DFT results

formula, symmetry, functional, remark, enthalpy of formation [eV atom⁻¹]
RhFe7, Fm-3m, r²SCAN-L, doubtful: it includes the strain energy of another functional's geometry, 0.1